a CuInP2S6-type monolayer of CuInP2S6, at -2% biaxial strain, in a form with no polar shift, on the polar form's lattice by HSE06 on r2SCAN+rVV10 geometries (remark: not checked against measurements) → total-energy difference E_tot − E_tot(polar) 165.56 meV per 10-atom cell
a CuInP2S6-type monolayer of CuInP2Se6, in a form with no polar shift, on the polar form's lattice by HSE06 on r2SCAN+rVV10 geometries (remark: not checked against measurements) → total-energy difference E_tot − E_tot(polar) 105.75 meV per 10-atom cell